We ran transition-state theory on rev-vdW-DF2//r²SCAN+rVV10 on the etch step (*Si)2(*SiI)SiI + HI(g) → (*Si)2SiI2 + *SiHI (HI breaking the Si-Si dimer bond) on I-terminated Si(100)-(2×1), one I per dimer atom (1.18 nm² cell) (remark: r2SCAN+rVV10 missed its lab check on barriers; a lower path may exist; includes the strain of a crowded layer) and found that its log10 of the rate of crossing the barrier in s⁻¹ (from the gas at 1 Torr, per free site, 25 °C) is -31.7, its log10 of the rate of crossing the barrier in s⁻¹ (from the gas at 1 Torr, per free site, 250 °C) is -17.4, its log10 of the rate of crossing the barrier in s⁻¹ (from the gas at 1 Torr, per free site, 600 °C) is -9.7, its log10 of the rate constant of crossing the barrier in s⁻¹ (from the adsorbed state, 25 °C) is -25.2 and its log10 of the rate constant of crossing the barrier in s⁻¹ (from the adsorbed state, 250 °C) is -9.6.
We ran transition-state theory on HSE06-D3(BJ)//r²SCAN+rVV10 on the reaction H2(g) + F* → H* + HF(g) (exchange with a surface group; the two bonds swap partners) at a surface Ge atom on F-covered Ge(111) (1.25 nm² cell) (remark: not checked against measurements) and found that its log10 of the rate of crossing the barrier in s⁻¹ (from the gas at 1 Torr, per free site, 300 °C) is -10.0, its log10 of the rate of crossing the barrier in s⁻¹ (from the gas at 1 Torr, per free site, 400 °C) is -7.9 and its log10 of the rate of crossing the barrier in s⁻¹ (from the gas at 1 Torr, per free site, 500 °C) is -6.3.
When the etch step CCl4(g) → CCl3 (near the surface, with no covalent bond to it) + Cl (on 1 Co and 1 Si) (CCl4 breaking its C-Cl bond) on Si-Co-Si trilayer termination of clean CoSi₂(111) (1.10 nm² cell) is calculated with transition-state theory on rev-vdW-DF2//r²SCAN+rVV10 (remark: not checked against measurements; the path was followed in a higher electronic state), the log10 of the rate of crossing the barrier in s⁻¹ (from the gas at 1 Torr, per free site, 25 °C) is 4.2, the log10 of the rate of crossing the barrier in s⁻¹ (from the gas at 1 Torr, per free site, 250 °C) is 3.2, the log10 of the rate of crossing the barrier in s⁻¹ (from the gas at 1 Torr, per free site, 600 °C) is 2.9, the log10 of the rate constant of crossing the barrier in s⁻¹ (from the adsorbed state, 25 °C) is 9.5, the log10 of the rate constant of crossing the barrier in s⁻¹ (from the adsorbed state, 250 °C) is 10.7 and the log10 of the rate constant of crossing the barrier in s⁻¹ (from the adsorbed state, 600 °C) is 11.4.
When the reaction SiH4(g) → SiH3* + H* (dissociative adsorption; SiH3 goes to the P atom and H to the In atom) at two bonded surface atoms (bare In and bare P) on clean InP(110) surface (1.47 nm² cell) is calculated with transition-state theory on RPBE//r²SCAN+rVV10 (remark: r2SCAN+rVV10 missed its lab check on barriers), the log10 of the rate of crossing the barrier in s⁻¹ (from the gas at 1 Torr, per free site, 400 °C) is -6.5, the log10 of the rate of crossing the barrier in s⁻¹ (from the gas at 1 Torr, per free site, 550 °C) is -4.6 and the log10 of the rate of crossing the barrier in s⁻¹ (from the gas at 1 Torr, per free site, 700 °C) is -3.3.